Calculations on a free-standing 0.47 nm thick (111) film of Al3Sc [Pm-3m] (2 atomic layers) with DFT-r2SCAN yield an electronic density of states at the Fermi energy, N(E_F) of 0.986 states/(eV atom).
With RPBE on rescaled r2SCAN geometries, we obtain for a freestanding 2.35-nm-thick (110)-oriented thin film of Nb [Im-3m] (10 monolayers) an electronic density of states at the Fermi energy, N(E_F) of 1.49 states/(eV atom).
Calculations on a free-standing 0.23 nm thick (111) film of Pt [Fm-3m] (1 atomic layer) with PBEsol + non-self-consistent spin-orbit coupling yield an electronic density of states at the Fermi energy, N(E_F) of 3.33 states/(eV atom).
Calculations on a free-standing 1.16 nm thick (100) film of Ir [Fm-3m] (6 atomic layers, with 6.7 N atoms/nm² adsorbed in an ordered layer on the top face) with DFT-r2SCAN (remark: the adsorbed layer is unstable against desorbing as molecules) yield a density of states at the Fermi energy per conductor atom of 1.14 states/(eV atom).
With PBEsol on rescaled r2SCAN geometries, we obtain for a freestanding 1.28-nm-thick (0001)-oriented thin film of WC [P-6m2] (9-atomic-layer slab with two W-terminated surfaces) an electronic density of states at the Fermi energy, N(E_F) of 0.195 states/(eV atom).
With LDA on PBEsol geometries, we obtain for randomly located hydrogen interstitial defects (H_i) in Ti [P63/mmc] (6.2 defects per 100 lattice sites) an electronic density of states at the Fermi energy, N(E_F) of 1.2 states/(eV atom).
With r2SCAN on PBEsol geometries, we obtain for randomly distributed Al_Zr substitutional defects in ZrN [Fm-3m] (12.0 defects per 100 lattice sites, i.e. 24% of the Zr sublattice) an electronic density of states at the Fermi energy, N(E_F) of 0.24 states/(eV atom).
Calculations on randomly distributed Pt_Ni substitutional defects in NiSi [Pnma] (3.1 defects per 100 lattice sites, i.e. 6% of the Ni sublattice) with DFT-PBEsol yield an electronic density of states at the Fermi energy, N(E_F) of 0.28 states/(eV atom).